compound  case  functional  remark  log10(reaction probability per collision from the gas) at 300 °C, site blocking by the layer ignored
reaction Ru(tmm)(CO)3* → Ru(tmm)(CO)2* + CO* on Ru(10-15) precovered with 11.8 H per nm²  1.69 nm² cell, tmm: trimethylenemethane  harmonic transition-state theory on RPBE//rev-vdW-DF2  may be too fast, as any rise to the separated fragments isn't counted  -3.1
the reaction Ir(EtCp)(chd)* → Ir(chd)* + (EtCp)* on Ir(211) precovered with 7.7 O per nm²  1.82 nm² cell, chd: 1,3-cyclohexadiene  harmonic transition-state theory on r²SCAN+rVV10//rev-vdW-DF2  the same calculation in rev-vdW-DF2 missed its lab check on clean surfaces' barriers; the barrier may be too high, as the path starts above the reactants' lowest state; may be too fast, as any rise to the separated fragments isn't counted  0.0
O transfer to the surface (MoO2Br2* → MoOBr2* + O*) on the Si-terminated Mo3Si(110) slab with a preadsorbed Br layer of 7.4 atoms nm⁻²  supercell area of 1.35 nm²  harmonic transition-state theory on optB88-vdW//rev-vdW-DF2  the same calculation in rev-vdW-DF2 missed its lab check on clean surfaces' barriers; the layer rearranges into a higher form than its reference, and a lower one may exist; any barrier to entering the layer is left out; no saddle, and the path may rise further; may be too fast, as any rise to the separated fragments isn't counted  -10.0
reaction (CH3)2NNH2* → N(CH3)2* + NH2* on Mo(110) precovered with 2.3 acac per nm²  1.75 nm² cell, acac: acetylacetonate  harmonic transition-state theory on rev-vdW-DF2  this method missed its lab check on clean surfaces' barriers; the layer has a lower arrangement that the search missed; any barrier to entering the layer is left out; may be too fast, as any rise to the separated fragments isn't counted  0.0